Calculated properties

Sb2Se3, isolated sheet | PBE+D3(BJ) | E_vac − E_VBM: 5.38 eV
SnO2 (space group P42/nmc), (100) surface, 7.2 Å film | r2SCAN | E_vac − E_VBM: 7.04 eV; vs lab value: SnO2 (P42/mnm): ionisation energy = 8.6 eV
(11-20) Hf2N2S surface (space group P63/mmc), 5.3 Å film | PBEsol | E_vac − E_VBM: 6.30 eV
(11-20) ordered Ga0.2Al0.8Sb surface (space group R3m), 8.7 Å film | HSEsol | E_vac − E_VBM: 5.28 eV